Computed values

Mg6Pd2Zn in P-3m1 by r²SCAN → ωp 6.30 eV, r.m.s. Fermi speed 10.0 ×10⁵ m/s, resistivity–mean free path product (ρλ) 12.9 ×10⁻¹⁶ Ω m², plasma frequency along the direction where it is lowest 5.24 eV, ħω_p (max) 6.76 eV, product of resistivity and electron mean free path along the most favourable axis 11.4 ×10⁻¹⁶ Ω m²